Q: What does r2SCAN give for a Pd_Si center in 4H-SiC (lowest-energy configuration for each charge state) (remark: not checked against measurements)?
A: The (+1/0) donor level above the valence band is 0.75 eV, the pressure derivative of the (+1/0) level position above the valence-band maximum is 5 meV/GPa and the pressure derivative of the (+1/0) level depth below the conduction-band minimum is -2 meV/GPa.

Q: What does HSE06 give for Re_Hf point defect in suspended monolayer 1T-HfS2 (remark: the defect holds the carrier little better than the perfect sheet does; a charge is only barely stable; such values missed their lab check)?
A: The (+2/+1) double donor level above the valence band is -0.25 eV, the (+2/+1) double donor level below the conduction band is 2.43 eV and the CTL (+2/+1) w.r.t. vacuum is -7.31 eV.

Task: estimate the HSE06 result for the (Li_Zn + W_In) complex in InGaZnO4 (P2/m, No. 10) (chemically ordered cations, lowest-energy relaxed structure in each charge state) (remark: its two charges lie on unlike sites or axes; not checked against measurements).
Answer: (+2/+1) double donor level above the valence band 2.36 eV, pressure derivative of the (+2/+1) level position above the valence-band maximum -45 meV/GPa and pressure derivative of the (+2/+1) level depth below the conduction-band minimum 68 meV/GPa

Task: estimate the DD-RSH-CAM result for a Zn_i center in cubic Sc2O3 (Ia-3, No. 206) (remark: a lower state may be missing; the host's gap may be too wide; this method missed its lab check).
Answer: (+2/0) transition level above the valence band 5.60 eV and (+2/0) transition level below the conduction band 1.68 eV

Q: What does HISS give for the (Ga_Si + C_i) complex in Si (N↑ − N↓ equivalent to 1 μB at q = 0 and 0 μB at q = -1, higher-lying local minimum at q = 0) (remark: this method missed its lab check)?
A: The (0/−1) acceptor level above the valence band is 0.89 eV and the (0/−1) acceptor level below the conduction band is 0.53 eV.

Q: What does G0W0 from r²SCAN + r²SCAN relaxation energies give for F on P's site in zinc-blende GaP (F-43m) (remark: not converged with the cell's size; not checked against measurements)?
A: The (+2/0) transition level above the valence band is 0.88 eV.

Q: What does HSE06 give for aluminum adatom on free-standing single-layer phosphorene (remark: such values missed their lab check)?
A: The (+1/0) donor level above the valence band is 0.94 eV, the (+1/0) donor level below the conduction band is 0.65 eV, the CTL (+1/0) w.r.t. vacuum is -4.52 eV, the (0/−1) acceptor level above the valence band is 1.42 eV, the (0/−1) acceptor level below the conduction band is 0.18 eV and the CTL (0/-1) w.r.t. vacuum is -4.04 eV.

Q: What does HSE06 give for a Cd_Si center in ordered Ge0.25Si0.75 (P-4m2, No. 115) (ordered alloy, Wyckoff position 2g with 2 Si and 2 Ge neighbors at an average distance of 2.38 Å) (remark: may be too deep; this method missed its lab check)?
A: The (0/−1) acceptor level above the valence band is 0.38 eV and the (0/−1) acceptor level below the conduction band is 0.54 eV.